Calculated properties

Q: What does r2SCAN+rVV10 give for tetragonal (P42/nmc) Hf0.25Zr0.75O2 with Mg on 3.12% of the cation sites and compensating vacancies on 1.56% of the O sites (stress-free, one quasi-random Zr24Hf7MgO63 cell)?
A: The CN_eff(Mg) is 4.9, the mean bond length at Mg sites is 2.091 Å, the CN_eff(Zr) is 6.7, the mean bond length at Zr sites is 2.154 Å, the CN_eff(Hf) is 6.7 and the mean bond length at Hf sites is 2.141 Å.